crystal & case & method & remark & result \\
\hline
V_O–2H complex near the interface of a-HfO$_{2}$ on a-SiO$_{2}$ & 2.7 Å into the amorphous HfO2 from interface 1 & hybrid DFT (HSE06) & one site in one model; includes a wider rearrangement of the stack; a lower structure may be missing; not checked against measurements & binding energy (positive if bound) relative to 2 free H atoms (charge +2 before and after) 4.80 eV; binding energy (positive if bound) relative to 2 free H atoms (Fermi level at mid-gap of amorphous HfO2) 4.80 eV \\
V_O–2H complex near the interface of a-HfO$_{2}$ on a-Al$_{2}$O$_{3}$ & 0.1 Å into the amorphous Al2O3 from interface 1 & hybrid DFT (HSE06) & one site in one model; the defect moves or rebonds away from this site; a lower structure may be missing; a nearby site is lower; a lower state of another sort isn't counted; not checked against measurements & binding energy (positive if bound) relative to 2 free H atoms (charge +2 before and after) 3.27 eV \\
O vacancy with added 2 H near the interface of SiO2 on Si0.75Ge0.25(001) strained to Si & 0.3 Å into the Si0.75Ge0.25 from interface 1 & DFT (r2SCAN) & one site in one model; not checked against measurements & binding energy (positive if bound) relative to 2 free H atoms (charge 0 before and after) 5.10 eV; binding energy (positive if bound) relative to 2 free H atoms (Fermi level at the VBM of Si0.75Ge0.25) 5.10 eV; binding energy (positive if bound) relative to 2 free H atoms (Fermi level at mid-gap of Si0.75Ge0.25) 5.10 eV; binding energy (positive if bound) relative to 2 free H atoms (Fermi level at the CBM of Si0.75Ge0.25) 5.10 eV \\